When the reaction Pt(acac)* + H* → Pt* + Hacac* on Si-terminated PtSi(011) (axes b < a < c) (Hacac: acetylacetone (enol), acac: acetylacetonate) is calculated with rev-vdW-DF2 (remark: the barrier may be far too high, as the path may not begin at the reactant's lowest pose), the TS Pt···O distance (bond cleavage) is 3.99 angstrom, the O···H distance in the TS geometry (bond making) is 1.21 angstrom, the TS imaginary mode frequency with a frozen slab (absolute value) is 984 cm-1, the total net Bader charge of the adsorbed species in the TS geometry is -1.35 e and the ΔZPE‡ (forward) is -0.08 eV.